formula	case	functional	remark	result
Si27C18O45H54 supercell representing low-k OSG (SiCOH) with 2 terminal methyls per 3 Si	one triplet O2 molecule, one amorphous cell, at the diffusion path's bottleneck, nearest atom 1.9 Å from its center in the gas-free matrix, minimum penetrant–matrix distance O–H 2.31 Å	r2SCAN on r2SCAN+rVV10 geometries	not checked against measurements; the glass is a bond-switching model; the search can miss sites where the gas takes an electron or reacts; the gas only turns or shifts at the saddle; the top is approximate, as no saddle converged	permeation barrier (highest point on the lowest-barrier path through the glass, relative to the free gas) 0.26 eV; diffusion activation energy E_D (maximum along the most favourable pathway through the glass, measured from the most stable site) 0.33 eV
amorphous SiO2 (low density)	one CO molecule	PBE0-D3(BJ) on r2SCAN+rVV10 geometries	not checked against measurements; the glass is a bond-switching model	median permeation barrier over 5 cells (highest point on the lowest-barrier path through the glass, relative to the free gas) -0.11 eV; migration barrier from the lowest-energy site to the highest saddle point on the most favorable path through the glass, median across 5 simulation cells 0.22 eV